Relaxed structures from a DFT study of the reaction Si-C + HBr → Si-Br + H-C of one molecule with one Si-C bond in amorphous SiOCN with 11% H (modelled as Si40O40N18C10H14)

They can include metastable forms, forms that only their symmetry keeps from distorting, and reference structures, such as a clean host or a free molecule. Many lattices were held, and may come from another functional. Learned potentials proposed many of the starting structures, and made any amorphous part.

A cell of the film after the reaction (1 Br, 10 C, 15 H, 18 N, 40 O and 40 Si atoms), relaxed in r2SCAN+rVV10:
124
Lattice="11.2097 -0.1051 0.1623 -0.1026 11.5566 -0.0833 0.1609 -0.0828 11.475" pbc="T T T"
H 2.57 2.703 0.171
Si 4.434 4.372 0.187
Si 5.192 7.055 0.185
O 10.401 8.916 0.369
Si 0.604 9.805 0.392
Si 4.631 0.344 0.498
O 11.171 1.191 0.47
Si 3.507 9.27 0.463
Si 8.303 7.127 0.581
N 1.909 8.707 0.565
C 6.733 6.142 0.737
Si 7.956 0.133 0.797
H 0.004 3.819 1.097
O 4.553 8.206 1.121
O 8.715 1.552 1.201
O 3.871 10.655 1.24
H 1.728 8.068 1.339
O 4.976 1.624 1.437
Si 10.294 1.648 1.738
N 4.923 4.236 1.866
O 0.496 10.383 1.935
O 8.981 7.099 2.021
N 11.045 3.152 2.091
O 7.733 10.876 2.137
Si 6.195 5.328 2.285
Si 4.781 2.704 2.613
N 7.655 4.585 2.826
N 10.437 0.683 3.145
Si 8.79 5.894 3.08
O 10.211 5.237 3.325
Br 2.812 2.03 3.372
O 5.765 6.424 3.435
Si 10.851 10.656 3.42
O 6.832 8.879 3.532
Si 11.187 3.965 3.572
Si 7.868 10.131 3.567
H 0.639 7.792 3.747
O 5.925 2.705 3.768
N 9.512 9.582 3.811
O 8.395 2.033 3.925
Si 7.427 3.322 3.979
O 1.157 4.94 4.127
Si 6.636 7.485 4.338
Si 9.845 1.555 4.471
C 8.367 6.841 4.538
O 10.758 2.871 4.696
H 3.689 4.407 4.743
O 0.544 10.877 4.665
C 0.21 7.67 4.751
Si 9.637 8.188 4.881
O 7.412 11 4.896
Si 0.487 5.916 5.315
H 0.769 8.358 5.4
N 7.772 4.019 5.487
Si 8.597 5.524 5.745
O 5.814 7.769 5.7
H 3.424 3.02 5.828
C 3.792 4.046 5.768
N 9.793 0.561 5.854
H 4.851 4.035 6.043
N 10.228 5.204 6.143
Si 8.198 0.148 6.289
Si 11.189 11.372 6.255
O 9.149 8.636 6.381
O 7.379 1.529 6.627
O 1.405 5.621 6.616
O 3.53 6.681 6.586
O 0.855 1.157 6.869
Si 7.698 3.105 6.937
Si 2.945 5.177 6.912
O 7.871 6.134 7.022
Si 4.874 7.464 6.972
O 0.031 10.329 7.25
O 8.262 10.769 7.524
H 1.811 7.851 7.614
H 3.685 -0.061 7.749
Si 10.438 4.427 7.652
O 4.527 8.841 7.729
O 0.481 3.553 7.781
Si 8.685 9.204 7.815
N 9.111 3.352 7.888
N 6.497 3.885 7.898
O 5.5 6.385 7.99
Si 6.858 5.552 8.113
Si 0.554 2.012 8.233
O 3.026 4.462 8.407
O 7.264 8.676 8.447
N 3.065 10.992 8.377
C 1.818 8.383 8.569
Si 0.376 9.529 8.682
O 10.558 5.604 8.792
Si 3.384 9.363 8.757
O 4.583 2.325 8.99
C 9.893 8.604 9.137
N 1.966 1.843 9.158
Si 6.057 2.935 9.247
Si 3.138 3.097 9.322
N 10.353 1.492 9.412
O 7.391 1.94 9.404
Si 8.942 2.564 9.438
H 1.713 7.624 9.358
C 7.77 6.13 9.547
Si 9.576 6.645 9.529
Si 2.47 0.293 9.76
Si 7.105 7.815 9.802
O 5.578 7.715 10.243
C 0.822 10.763 10.162
H 6.659 0.153 10.329
O 3.822 9.468 10.339
N 5.968 3.926 10.632
Si 10.725 0.319 10.659
N 8.778 3.712 10.746
Si 9.397 9.31 10.793
O 3.57 0.641 10.941
Si 7.42 4.846 10.852
H 9.645 4.193 10.987
N 9.199 10.989 11.032
C 3.051 3.518 11.121
O 9.733 6.404 11.167
N 7.978 8.454 11.204
H 6.402 10.274 11.211
H 2.299 4.304 11.265
C 6.385 11.374 11.273
O 4.207 5.864 11.465

A cell of the film after the reaction (1 Br, 10 C, 15 H, 18 N, 40 O and 40 Si atoms), relaxed in r2SCAN+rVV10:
124
Lattice="11.2097 -0.1051 0.1623 -0.1026 11.5566 -0.0833 0.1609 -0.0828 11.475" pbc="T T T"
O 4.035 5.993 0.037
Si 5.179 7.1 0.249
H 2.571 2.74 0.269
Si 4.43 4.421 0.268
O 10.385 8.967 0.447
O 11.167 1.23 0.547
Si 3.49 9.314 0.526
Si 0.592 9.849 0.465
Si 4.62 0.397 0.578
N 1.893 8.748 0.627
Si 8.289 7.175 0.652
C 6.722 6.192 0.805
Si 7.945 0.182 0.872
H 0.013 3.853 1.169
O 4.535 8.25 1.185
O 8.711 1.599 1.272
O 3.844 10.7 1.305
H 1.715 8.097 1.392
O 4.94 1.668 1.518
Si 10.286 1.689 1.812
N 4.914 4.29 1.931
O 0.494 10.428 2.011
O 8.965 7.15 2.094
N 11.056 3.188 2.164
O 7.731 10.922 2.212
Si 6.181 5.369 2.35
H 2.455 1.895 2.45
Si 4.697 2.758 2.701
N 7.645 4.631 2.893
Si 8.772 5.939 3.147
N 10.428 0.726 3.218
C 3.02 2.275 3.309
O 10.199 5.287 3.385
O 5.761 6.474 3.496
Si 10.844 10.701 3.495
Si 11.159 4.01 3.641
O 6.825 8.925 3.608
Si 7.862 10.175 3.641
O 5.912 2.74 3.809
H 2.461 3.078 3.783
H 0.638 7.838 3.827
N 9.507 9.625 3.887
H 3.102 1.452 4.028
O 8.381 2.073 3.989
Si 7.4 3.359 4.037
O 1.14 4.973 4.196
Si 6.628 7.525 4.405
Si 9.827 1.598 4.541
C 8.358 6.884 4.61
O 0.538 10.926 4.742
O 10.737 2.917 4.765
C 0.202 7.709 4.828
Si 9.628 8.229 4.955
O 7.402 11.041 4.97
Si 0.471 5.951 5.38
N 7.76 4.055 5.55
H 0.756 8.394 5.485
Si 8.581 5.559 5.811
O 5.796 7.803 5.766
N 9.779 0.606 5.925
Br 3.93 3.769 5.855
N 10.216 5.243 6.214
Si 11.277 -0.136 6.413
Si 8.184 0.193 6.362
O 9.142 8.678 6.456
O 7.36 1.569 6.7
O 1.397 5.65 6.682
O 3.529 6.696 6.675
O 0.838 1.205 6.947
Si 7.678 3.148 7.002
Si 4.876 7.501 7.047
Si 2.905 5.25 7.084
O 7.861 6.171 7.091
O 0.017 10.376 7.322
O 8.253 10.813 7.596
Si 10.415 4.465 7.725
H 1.788 7.923 7.658
H 3.651 -0.008 7.802
O 4.506 8.88 7.787
O 0.468 3.603 7.861
Si 8.676 9.25 7.887
N 9.098 3.384 7.954
N 6.499 3.93 7.983
O 5.495 6.431 8.072
Si 6.854 5.593 8.188
Si 0.539 2.061 8.309
N 3.05 11.04 8.441
O 7.253 8.721 8.514
O 2.973 4.555 8.564
C 1.803 8.432 8.626
Si 3.369 9.411 8.819
Si 0.361 9.578 8.755
O 10.542 5.651 8.858
O 4.562 2.392 9.074
N 1.951 1.892 9.238
C 9.882 8.651 9.211
Si 6.046 2.983 9.325
Si 3.118 3.142 9.43
H 1.701 7.658 9.401
N 10.341 1.538 9.489
O 7.375 1.977 9.481
Si 8.924 2.605 9.509
C 7.762 6.18 9.619
Si 9.565 6.692 9.602
Si 2.459 0.337 9.83
Si 7.095 7.864 9.873
C 0.81 10.808 10.234
O 5.568 7.771 10.313
H 6.645 0.193 10.409
O 3.803 9.514 10.4
Si 10.714 0.364 10.733
N 5.958 3.975 10.705
N 8.766 3.759 10.811
Si 7.409 4.894 10.924
Si 9.384 9.358 10.867
O 3.559 0.684 11.007
H 9.636 4.237 11.05
N 9.188 11.038 11.105
C 3.04 3.56 11.223
O 9.724 6.454 11.239
N 7.966 8.504 11.275
H 6.39 10.317 11.296
C 6.474 -0.139 11.437
H 2.286 4.342 11.374

A cell of the film after the reaction (1 Br, 10 C, 15 H, 18 N, 40 O and 40 Si atoms), relaxed in r2SCAN+rVV10:
124
Lattice="11.8071 -0.0246 -0.1788 -0.0242 11.4162 0.0065 -0.1796 0.0069 11.4107" pbc="T T T"
O 10.589 7.356 -0.103
O 5.857 7.627 -0.055
Si 10.037 10.123 -0.109
C 0.625 0.889 0.03
C 2.24 3.452 -0.016
Si 7.767 4.696 0.313
C 3.541 6.183 0.252
Si 9.017 7.521 0.267
C 4.324 9.852 0.293
Si 10.761 3.949 0.448
O 3.978 1.31 0.776
H 5.227 10.234 0.782
N 1.662 9.842 0.854
N 6.198 4.988 1.043
H 3.629 6.986 0.986
Si 1.244 2.367 1.053
Si 2.719 4.919 1.298
C 9.214 4.336 1.392
O 11.726 3.09 1.476
N 10.76 10.071 1.454
Si 0.508 10.924 1.464
Si 3.161 9.308 1.594
H 9.091 3.402 1.953
N 9.119 7.7 1.961
H 9.287 5.16 2.114
O 2.574 7.943 2.242
Si 3.823 1.715 2.336
O 2.285 2.336 2.348
H 0.389 5.28 2.315
Si 5.477 4.167 2.417
O 3.923 4.641 2.398
H 8.251 7.91 2.454
Si 10.408 8.729 2.491
O 5.201 2.539 2.57
C 1.421 5.473 2.595
O -0.038 7.903 2.866
O 0.988 11.412 2.954
Si 1.422 7.244 3.128
Br 4.797 9.342 3.286
O 3.599 0.571 3.449
H 1.628 4.803 3.44
H 8.389 1.575 3.584
N 6.454 4.363 3.787
H 9.312 3.046 3.91
O 9.829 9.243 3.918
H 6.783 5.307 3.988
Si 2.127 0.285 4.147
C 8.638 2.309 4.366
H 1.952 2.598 4.673
O 1.743 7.633 4.697
Si 7.129 3.255 4.941
O 2.272 10.29 4.943
O 10.483 0.171 4.985
C 1.665 1.702 5.241
Si 10.414 9.982 5.221
H 0.574 1.733 5.287
H 8.769 7.475 5.554
Si 1.569 8.989 5.589
Si 9.587 1.381 5.651
O 6.057 2.25 5.663
O 0.013 9.35 5.742
O 7.707 4.267 6.047
H 0.837 6.225 6.031
N 8.053 7.01 6.107
O 10.647 2.264 6.531
O 9.436 9.661 6.461
O 8.499 0.663 6.63
O 10.077 5.178 6.59
Si 8.493 5.462 6.741
N 0.857 5.639 6.856
N 6.812 9.709 6.885
O 3.893 1.503 6.978
Si 2.343 1.965 6.954
Si 5.457 1.882 7.129
O 5.599 7.333 7.129
Si 7.07 8.007 7.104
O 2.096 8.684 7.073
O 3.639 5.849 7.248
Si 8.293 10.571 7.17
O 2.496 3.539 7.312
Si 2.266 5.099 7.613
Si 11.309 5.243 7.634
O 6.062 0.561 7.849
O 4.047 10.235 7.758
Si 11.476 2.16 7.934
Si 5.634 10.418 8.002
N 1.17 1.302 8.105
O 5.853 3.111 8.108
Si 4.642 6.649 8.245
O 8.123 5.305 8.309
Si 2.855 9.293 8.362
N -0.038 3.786 8.693
N 7.667 7.84 8.74
O 10.929 6.381 8.768
O 8.487 10.47 8.778
O 10.596 1.223 8.925
N 2.019 5.398 9.303
C 3.695 7.919 9.27
Si 7.407 6.292 9.378
N 1.793 10.185 9.445
Si 5.89 3.823 9.55
C 5.629 5.646 9.501
Si 1.591 0.492 9.622
Si 7.662 9.319 9.601
N 5.994 9.78 9.575
O 3.054 1.196 9.823
Si 0.979 4.274 10.092
Si 2.503 6.812 10.171
Si 11.411 6.617 10.312
O 11.148 9.778 10.318
O 4.731 3.125 10.447
Si 10.55 1.308 10.544
O 7.259 3.667 10.473
N 1.022 7.638 10.496
Si 4.889 8.779 10.459
Si 0.907 9.333 10.683
O 10.058 2.817 10.826
Si 3.454 2.308 10.926
N 8.031 6.207 10.972
O 9.438 0.257 11.059
N 8.497 9.11 11.061
N -0.183 5.07 11.153
H 3.671 10.697 11.195
Si 5.164 6.045 11.302

A cell of the film with the gas or its products, at a minimum along the reaction's path (1 Br, 10 C, 15 H, 18 N, 40 O and 40 Si atoms), relaxed in r2SCAN+rVV10:
124
Lattice="11.2097 -0.1051 0.1623 -0.1026 11.5566 -0.0833 0.1609 -0.0828 11.475" pbc="T T T"
O 3.986 5.898 0.018
H 6.215 1.778 0.213
Si 4.38 4.32 0.188
Si 5.103 7.029 0.219
C 6.107 0.697 0.4
O 11.167 1.121 0.541
O 10.229 9.02 0.488
Si 3.406 9.235 0.521
Si 0.497 9.794 0.477
Si 8.179 7.172 0.636
N 1.792 8.68 0.653
C 6.646 6.128 0.775
Si 7.877 0.295 0.984
Si 4.296 0.544 0.987
H 0.276 3.685 1.074
O 4.45 8.16 1.167
O 8.767 1.642 1.346
O 3.784 10.59 1.351
H 1.63 8.106 1.483
Si 10.356 1.645 1.817
N 0.001 3.212 1.932
N 4.803 4.218 1.931
O 0.462 10.376 2.029
O 8.81 7.167 2.099
O 4.018 1.67 2.189
O 7.739 10.904 2.24
Si 6.105 5.316 2.326
N 7.577 4.602 2.88
Si 4.446 2.985 3.138
Si 8.708 5.913 3.114
N 10.449 0.701 3.236
O 10.12 5.21 3.205
Si 11.141 4.006 3.51
O 5.754 6.44 3.486
Si 10.837 10.67 3.517
O 6.834 8.876 3.611
Si 7.865 10.125 3.649
O 5.902 2.75 3.87
H 0.735 7.931 3.931
N 9.505 9.593 3.92
O 8.35 2.029 3.983
Si 7.4 3.341 4.04
O 1.101 5.031 3.975
Si 6.639 7.471 4.407
Si 9.815 1.596 4.525
H 2.329 2.978 4.561
C 8.387 6.83 4.619
O 10.708 2.944 4.671
C 3.367 3.275 4.767
O 0.528 10.891 4.765
C 0.236 7.686 4.88
Br 3.846 10.904 4.939
Si 9.64 8.185 4.977
O 7.359 10.997 4.973
H 5.278 10.873 5.074
H 3.765 2.411 5.332
Si 0.563 5.891 5.305
N 7.844 4.019 5.543
H 0.721 8.329 5.631
Si 8.661 5.519 5.824
O 5.846 7.779 5.782
N 9.754 0.588 5.902
O 4.066 5.947 6.048
Si 3.146 4.602 6.215
N 10.323 5.221 6.229
Si 8.168 0.169 6.35
Si 11.252 -0.139 6.415
O 1.701 5.401 6.355
O 9.125 8.632 6.473
O 7.362 1.548 6.685
O 0.773 1.269 6.87
Si 4.805 7.154 6.857
Si 7.732 3.113 6.991
O 7.903 6.091 7.106
O 0.01 10.404 7.356
O 4.085 8.399 7.606
O 8.211 10.781 7.574
H 3.228 11.28 7.62
O 3.298 3.819 7.678
Si 10.466 4.455 7.763
N 9.156 3.353 7.944
H 1.543 7.612 7.851
Si 8.585 9.213 7.881
O 0.521 3.625 8.015
N 6.527 3.849 7.972
O 5.467 6.323 8.061
Si 6.848 5.526 8.175
Si 0.574 2.026 8.314
O 7.144 8.695 8.481
N 3.113 10.837 8.526
C 1.599 8.282 8.715
Si 3.236 9.156 8.793
Si 0.255 9.538 8.776
O 10.517 5.686 8.857
O 4.732 2.082 9.04
Si 3.28 2.883 9.043
N 2.033 1.687 9.107
C 9.761 8.67 9.235
Si 6.123 2.851 9.307
N 10.381 1.509 9.498
O 7.474 1.899 9.472
Si 8.982 2.584 9.508
C 7.716 6.154 9.614
Si 9.504 6.698 9.61
H 1.455 7.662 9.612
Si 6.998 7.829 9.841
Si 2.459 0.185 9.875
C 0.731 10.726 10.246
O 5.473 7.679 10.27
O 3.684 9.345 10.382
Si 10.645 0.308 10.734
N 5.966 3.869 10.683
C 3.061 3.571 10.794
N 8.775 3.747 10.798
H 2.364 4.419 10.8
H 6.234 0.183 10.86
Si 7.382 4.849 10.906
Si 9.227 9.395 10.89
H 9.628 4.227 11.088
N 9.021 11.091 11.111
O 3.41 0.633 11.17
H 2.564 2.733 11.284
O 9.65 6.482 11.251
N 7.823 8.499 11.265

A cell of the film after the reaction (1 Br, 10 C, 15 H, 18 N, 40 O and 40 Si atoms), relaxed in r2SCAN+rVV10:
124
Lattice="11.2097 -0.1051 0.1623 -0.1026 11.5566 -0.0833 0.1609 -0.0828 11.475" pbc="T T T"
O 4.047 5.97 0.027
Si 4.422 4.382 0.123
H 6.255 1.89 0.155
Si 5.169 7.103 0.204
C 6.125 0.811 0.326
O 0.02 1.161 0.325
O 10.305 9.067 0.396
Si 0.56 9.869 0.434
Si 8.238 7.229 0.568
Si 3.582 9.4 0.625
C 6.704 6.19 0.719
N 1.948 8.884 0.691
Si 7.895 0.352 0.878
H 0.364 3.667 0.936
Si 4.334 0.649 0.975
O 8.818 1.685 1.212
O 4.57 8.231 1.195
H 1.78 8.326 1.532
O 3.93 10.727 1.502
Si 10.394 1.66 1.715
N 0.049 3.223 1.795
N 4.83 4.283 1.864
O 8.861 7.237 2.032
O 0.443 10.428 1.997
O 7.735 10.945 2.117
O 4.023 1.777 2.157
Si 6.125 5.383 2.264
N 7.587 4.669 2.814
O 10.133 5.233 3.036
Si 8.732 5.965 3.029
Si 4.447 3.093 3.093
N 10.422 0.756 3.156
H 0.148 7.419 3.312
Si 11.152 4.035 3.357
O 5.749 6.49 3.43
O 6.831 8.918 3.526
Si 7.83 10.194 3.55
Si 10.802 10.734 3.474
O 8.294 2.094 3.825
O 1.126 5.014 3.842
N 9.468 9.665 3.842
O 5.884 2.867 3.852
Si 7.392 3.423 3.976
Si 6.652 7.521 4.336
Si 9.746 1.685 4.396
C 0.163 7.615 4.397
O 10.656 3.017 4.524
H 2.343 3.091 4.535
C 8.396 6.873 4.538
H 0.937 8.373 4.543
C 3.388 3.377 4.716
O 0.434 10.984 4.766
O 7.327 11.105 4.827
Si 9.644 8.238 4.856
Si 0.58 5.923 5.142
H 3.801 2.519 5.279
N 7.89 4.065 5.476
Si 8.698 5.572 5.749
O 5.899 7.828 5.733
N 9.663 0.756 5.81
N 10.365 5.28 6.133
O 4.059 6.078 6.052
Si 8.091 0.242 6.228
Si 3.176 4.7 6.156
O 1.711 5.452 6.212
Si 11.144 0.087 6.343
O 9.209 8.672 6.389
O 7.309 1.621 6.623
O 0.765 1.466 6.735
Si 7.774 3.161 6.926
Si 4.879 7.244 6.85
O 7.959 6.143 7.044
Br 1.245 8.539 7.059
O 8.117 10.798 7.41
O 3.33 3.885 7.607
O 10.863 10.773 7.625
H 3.153 10.988 7.621
Si 10.524 4.524 7.68
O 4.298 8.527 7.656
Si 8.588 9.267 7.763
N 9.214 3.409 7.868
N 6.586 3.905 7.919
O 0.581 3.721 8.003
O 5.523 6.35 8.019
Si 6.912 5.574 8.119
Si 0.63 2.11 8.248
O 7.176 8.722 8.409
Si 0.143 9.752 8.573
N 3.128 10.695 8.592
H 2.495 6.835 8.715
O 10.556 5.762 8.764
N 2.11 1.685 8.993
O 4.791 2.132 8.978
Si 3.334 2.922 8.956
Si 3.543 9.071 9.036
C 9.783 8.73 9.146
Si 6.181 2.908 9.249
O 7.539 1.966 9.419
Si 9.042 2.665 9.448
N 10.452 1.607 9.466
Si 9.553 6.758 9.534
C 2.508 7.573 9.523
C 7.769 6.21 9.556
Si 2.505 0.196 9.832
H 1.465 7.766 9.789
Si 7.042 7.873 9.779
C 0.77 10.739 10.136
O 5.513 7.714 10.222
H 2.934 7.103 10.403
O 4.046 9.631 10.541
Si 10.671 0.346 10.643
N 6.009 3.937 10.62
C 3.108 3.638 10.697
N 8.825 3.823 10.738
H 2.417 4.493 10.683
H 6.212 0.307 10.784
Si 7.428 4.912 10.849
Si 9.279 9.443 10.817
H 9.674 4.302 11.038
N 9.045 11.134 11.008
O 3.395 0.662 11.177
H 2.599 2.814 11.202
O 9.711 6.552 11.177
N 7.874 8.551 11.194

A cell of the film with the gas or its products, at a minimum along the reaction's path (1 Br, 10 C, 15 H, 18 N, 40 O and 40 Si atoms), relaxed in r2SCAN+rVV10:
124
Lattice="11.2097 -0.1051 0.1623 -0.1026 11.5566 -0.0833 0.1609 -0.0828 11.475" pbc="T T T"
H 6.217 1.783 0.202
Si 4.383 4.322 0.18
Si 5.103 7.031 0.211
C 6.11 0.702 0.392
O 11.168 1.129 0.533
O 10.229 9.024 0.482
Si 3.407 9.237 0.514
Si 0.498 9.799 0.471
Si 8.18 7.176 0.63
N 1.793 8.685 0.648
C 6.647 6.132 0.768
Si 7.879 0.3 0.978
Si 4.301 0.546 0.981
H 0.283 3.692 1.07
O 4.449 8.162 1.159
O 8.768 1.649 1.339
O 3.791 10.592 1.342
H 1.631 8.115 1.481
Si 10.357 1.652 1.809
N 0.001 3.22 1.925
N 4.805 4.22 1.923
O 0.463 10.383 2.021
O 8.813 7.171 2.092
O 4.023 1.669 2.187
O 7.74 10.911 2.234
Si 6.107 5.321 2.319
N 7.579 4.608 2.874
Si 4.449 2.988 3.132
Si 8.709 5.918 3.108
N 10.45 0.707 3.227
O 10.121 5.216 3.206
Si 11.142 4.011 3.505
O 5.754 6.445 3.479
Si 10.837 10.676 3.509
O 6.833 8.882 3.603
Si 7.865 10.132 3.643
O 5.904 2.759 3.867
H 0.728 7.927 3.912
N 9.506 9.597 3.911
O 8.353 2.036 3.975
Si 7.402 3.347 4.034
O 1.106 5.034 3.968
Si 6.64 7.477 4.399
Si 9.816 1.601 4.518
H 2.33 2.979 4.552
C 8.387 6.837 4.613
O 10.711 2.948 4.665
C 3.368 3.274 4.76
O 0.527 10.898 4.757
C 0.237 7.69 4.867
Br 3.751 10.765 4.901
Si 9.642 8.192 4.969
O 7.361 10.996 4.97
H 5.167 10.645 5.093
H 3.764 2.408 5.324
Si 0.567 5.896 5.297
N 7.848 4.026 5.537
H 0.73 8.338 5.609
Si 8.666 5.526 5.817
O 5.844 7.787 5.773
N 9.754 0.593 5.895
O 4.074 5.945 6.039
Si 3.149 4.603 6.207
N 10.328 5.227 6.223
Si 8.167 0.173 6.343
O 1.707 5.407 6.346
Si 11.251 -0.132 6.408
O 9.13 8.639 6.467
O 7.365 1.554 6.678
Si 4.807 7.156 6.848
O 0.775 1.277 6.861
Si 7.736 3.118 6.984
O 7.909 6.097 7.101
O 0.013 10.413 7.35
O 4.087 8.399 7.601
O 8.213 10.788 7.57
H 3.202 11.277 7.608
O 3.3 3.82 7.67
Si 10.47 4.46 7.758
H 1.542 7.62 7.838
N 9.16 3.359 7.938
Si 8.587 9.219 7.874
O 0.525 3.63 8.01
N 6.531 3.854 7.965
O 5.472 6.329 8.053
Si 6.852 5.531 8.169
Si 0.577 2.031 8.307
O 7.146 8.7 8.474
N 3.119 10.84 8.52
C 1.599 8.287 8.704
Si 3.237 9.158 8.785
Si 0.256 9.543 8.769
O 10.52 5.692 8.852
O 4.736 2.086 9.032
Si 3.283 2.885 9.036
N 2.036 1.689 9.099
C 9.762 8.675 9.229
Si 6.126 2.856 9.3
N 10.384 1.513 9.49
O 7.477 1.904 9.466
Si 8.984 2.589 9.501
C 7.719 6.159 9.608
Si 9.507 6.703 9.604
H 1.455 7.662 9.599
Si 6.999 7.834 9.834
Si 2.461 0.187 9.869
C 0.732 10.731 10.24
O 5.475 7.683 10.263
O 3.683 9.347 10.374
Si 10.647 0.313 10.727
N 5.969 3.873 10.676
C 3.063 3.572 10.786
N 8.776 3.752 10.792
H 2.366 4.42 10.793
H 6.237 0.185 10.853
Si 7.384 4.854 10.9
Si 9.228 9.4 10.884
H 9.629 4.232 11.081
N 9.023 11.096 11.105
O 3.412 0.636 11.164
O 9.652 6.487 11.246
H 2.566 2.734 11.276
N 7.824 8.504 11.259
O 4.147 5.817 11.486

A cell of the film with the gas or its products, at a minimum along the reaction's path (1 Br, 10 C, 15 H, 18 N, 40 O and 40 Si atoms), relaxed in r2SCAN+rVV10:
124
Lattice="11.2097 -0.1051 0.1623 -0.1026 11.5566 -0.0833 0.1609 -0.0828 11.475" pbc="T T T"
Si 4.372 4.376 0.13
Si 5.127 7.081 0.124
Si 0.498 9.791 0.428
O 11.2 1.085 0.465
O 10.221 9.034 0.455
Si 3.421 9.291 0.49
C 6.118 0.925 0.555
Si 8.186 7.184 0.578
N 1.818 8.701 0.597
C 6.643 6.156 0.716
H 6.25 1.995 0.793
Si 7.888 0.325 0.957
Si 4.276 0.61 0.983
H 0.375 3.641 0.98
O 4.487 8.214 1.081
O 8.822 1.651 1.284
O 3.797 10.639 1.336
H 1.666 8.11 1.416
Si 10.409 1.632 1.744
N 0.065 3.194 1.839
N 4.778 4.267 1.876
O 8.793 7.193 2.05
O 0.479 10.376 1.98
O 3.923 1.722 2.188
O 7.765 10.892 2.176
Si 6.095 5.35 2.272
N 7.565 4.611 2.812
Si 8.711 5.912 3.037
Si 4.414 3.047 3.099
O 10.13 5.211 3.054
N 10.464 0.701 3.171
Si 11.145 4.01 3.396
O 5.746 6.45 3.455
Si 10.851 10.671 3.468
O 6.847 8.87 3.555
Si 7.876 10.122 3.593
H 0.689 7.767 3.681
O 5.881 2.775 3.795
O 8.32 2.015 3.891
O 1.103 5.007 3.894
N 9.52 9.587 3.862
Si 7.388 3.34 3.966
Si 9.794 1.61 4.433
Si 6.653 7.476 4.363
H 2.357 3.039 4.603
O 10.663 2.973 4.555
C 8.398 6.815 4.553
C 0.262 7.638 4.685
O 0.533 10.902 4.72
C 3.398 3.355 4.766
Si 9.687 8.153 4.871
O 7.392 11.003 4.897
Si 0.559 5.873 5.216
H 3.838 2.511 5.331
H 0.807 8.333 5.338
N 7.847 3.993 5.478
O 5.871 7.796 5.749
N 9.766 0.639 5.828
Si 8.661 5.501 5.757
O 3.995 6.083 6.091
Si 3.145 4.68 6.215
N 10.322 5.219 6.162
Si 8.198 0.147 6.273
O 1.67 5.396 6.29
Si 11.248 -0.094 6.352
O 9.313 8.519 6.422
O 7.384 1.514 6.662
O 0.799 1.301 6.811
Si 7.732 3.091 6.935
Si 4.855 7.222 6.873
O 7.903 6.063 7.039
H 2.051 8.447 7.353
O 8.344 10.69 7.427
O 11.158 10.388 7.486
H 3.091 11.436 7.602
O 3.276 3.887 7.673
Si 10.459 4.457 7.701
H 0.694 7.389 7.74
O 4.221 8.509 7.676
Si 8.708 9.134 7.781
N 9.145 3.364 7.899
N 6.515 3.84 7.901
O 0.513 3.633 7.957
O 5.49 6.32 8.036
Si 6.867 5.507 8.125
C 1.361 8.155 8.138
Si 0.559 2.039 8.262
O 7.286 8.498 8.291
N 2.939 10.867 8.431
Si 0.285 9.552 8.672
O 10.521 5.67 8.812
Si 4.103 9.691 8.807
Br 5.928 10.886 8.945
O 4.691 2.142 9.01
Si 3.241 2.935 9.028
H 1.919 7.69 8.958
N 2 1.725 9.096
C 9.81 8.666 9.207
Si 6.102 2.881 9.26
N 10.365 1.512 9.442
O 7.458 1.934 9.436
Si 8.975 2.6 9.467
C 7.742 6.12 9.567
Si 9.532 6.689 9.581
Si 7.056 7.806 9.74
Si 2.396 0.21 9.862
O 5.515 7.752 10.174
C 0.723 10.701 10.189
O 3.653 9.42 10.347
N 5.954 3.902 10.632
Si 10.625 0.297 10.667
C 3.037 3.618 10.778
N 8.773 3.738 10.776
H 2.329 4.457 10.8
Si 9.237 9.406 10.831
H 6.274 0.821 10.938
Si 7.388 4.85 10.869
O 3.408 0.644 11.128
H 9.625 4.201 11.093
N 8.999 11.101 11.056
O 9.665 6.472 11.221
N 7.841 8.493 11.177
H 2.565 2.77 11.277
O 4.162 5.875 11.397
